First-principles data

α-cristobalite SiO2(101) with an F coverage of 4.9 nm⁻², ligand transfer F* + Hacac → acac* + HF, which hands acac to a top Si atom (originally bonded to 3 O and 1 F), 1.63 nm² cell / rev-vdW-DF2//r2SCAN+rVV10 (remark: not checked against measurements; the product has a lower form) / reaction energy (from the separated reactants to the separated products) 0.89 eV / desorption energy of the gaseous product 0.48 eV